At the GGA-PBEsol level, RuCr (space group Pm3̄m, cubic) shows a volume of 12.7 Å³ per atom.

According to rMS-RPBEl, MnIr3 (space group Pm-3m) has a density of states within about 0.2 eV of the Fermi level of 0.959 states/eV per atom, a mean Fermi velocity of 3.888 10⁵ m/s, a spin polarisation near the Fermi level of 59.11 % and a largest spin moment on one atom of 2.817 μB.